Formula & Functional & Remark & Energy of the proposed path's top above the separately adsorbed reactants [eV] \\
\hline
reaction H2* + Br* → HBr* + H* on Sc/Si-terminated ScSi(010) (axes c < a < b) & r2SCAN+rVV10//rev-vdW-DF2 & the same calculation in rev-vdW-DF2 missed its lab check; probably too high; no saddle, and the path may rise further & 2.20 \\
MoI4* + H* → MoI3* + HI* over the Mo/Si-terminated (110) face of tetragonal MoSi2 & r2SCAN+rVV10//rev-vdW-DF2 & the same calculation in rev-vdW-DF2 missed its lab check; no saddle, and the path may rise further; the top lies below the separated reactants or products & 1.69 \\
the reaction H2O* + F* → HF* + OH* on Rh(100) & rev-vdW-DF2 & this method missed its lab check; a lower minimum lies just before the saddle; no saddle was found on the path; the top lies below the separated reactants or products & 0.13 \\